Computed values

actinium bismuth oxide (Ac2BiO2) (Cmce), temperature: 300, bands: hse06, doping: 20; Boltzmann transport at a constant relaxation time (r²SCAN's bands fitted to HSE06's, with spin-orbit coupling); constant-relaxation-time thermoelectric power for 10²⁰ electrons/cm³ at 300 K: -190 μV/K; electron conductivity effective mass m*c (n = 10²⁰ cm⁻³, T = 300 K): 0.55 m_e; Nv*K* for electrons (n = 10²⁰ cm⁻³, T = 300 K): 6.4; n-type PF_max (300 K, τ = 10 fs): 18.9 μW/(cm K²); peak thermoelectric power factor (PF) for electrons along the most favorable axis at 300 K with a constant relaxation time of 10 fs: 31.9 μW/(cm K²); n-type power factor anisotropy at 300 K (best-axis peak over worst-axis value at the same doping): 21.8
Ag1 Cu1 Hg1 Sn1 Te4 (I-4), temperature: 300, doping: 20; a constant relaxation time in r²SCAN with spin-orbit coupling; constant-relaxation-time thermoelectric power for 10²⁰ electrons/cm³ at 300 K: -44 μV/K; Seebeck coefficient at 300 K and a hole concentration of 10²⁰ cm⁻³ in the constant relaxation time approximation: 29 μV/K
ordered Sn0.75Ge0.25 (Pmc2_1), temperature: 300, bands: hse06, doping: 20; Boltzmann transport at a constant relaxation time (r²SCAN's bands fitted to HSE06's, with spin-orbit coupling); constant-relaxation-time thermoelectric power for 10²⁰ electrons/cm³ at 300 K: -47 μV/K; electron conductivity effective mass m*c (n = 10²⁰ cm⁻³, T = 300 K): 0.15 m_e; Nv*K* for electrons (n = 10²⁰ cm⁻³, T = 300 K): 3.5; Seebeck coefficient at 300 K and a hole concentration of 10²⁰ cm⁻³ in the constant relaxation time approximation: 42 μV/K; transport effective mass of holes for p = 10²⁰ cm⁻³ at 300 K: 0.38 m_e; Fermi surface complexity factor at 300 K for a hole concentration of 10²⁰ cm⁻³: 0.8
Mo1 S2 Se1 Te1 Zr1 (P-3m1), temperature: 300, bands: hse06, doping: 20; Boltzmann transport at a constant relaxation time (r²SCAN's bands fitted to HSE06's, with spin-orbit coupling); constant-relaxation-time thermoelectric power for 10²⁰ electrons/cm³ at 300 K: -153 μV/K; electron conductivity effective mass m*c (n = 10²⁰ cm⁻³, T = 300 K): 0.63 m_e; Nv*K* for electrons (n = 10²⁰ cm⁻³, T = 300 K): 3.1; n-type PF_max (300 K, τ = 10 fs): 10.4 μW/(cm K²); peak thermoelectric power factor (PF) for electrons along the most favorable axis at 300 K with a constant relaxation time of 10 fs: 15.6 μW/(cm K²); n-type power factor anisotropy at 300 K (best-axis peak over worst-axis value at the same doping): 1000